CaSc2S4 (space group #62), holes in the valence band by r2SCAN+SOC => maximum PF/τ at 300 K 5.2 ×10¹⁰ W/(m K² s), maximum PF/τ at 600 K 13 ×10¹⁰ W/(m K² s), maximum PF/τ at 900 K 24 ×10¹⁰ W/(m K² s)